Calculated properties

## amorphous InGaZnO4 with a low mass density of 5.53 g cm⁻³, In atom (bonded to 6 O; 2.62 Å from the defect) at interstitial H (charge +1; as a hydroxyl; nearest metals In at 2.6 Å, Ga at 2.6 Å, In at 3.0 Å, Ga at 3.0 Å and Zn at 3.5 Å)
LAK on r²SCAN geometries results
remark: such values missed their lab check, which had only other elements; a learned potential made the glass; includes a lasting rearrangement of the glass
quadrupole coupling constant C_Q of ¹¹⁵In: 186 MHz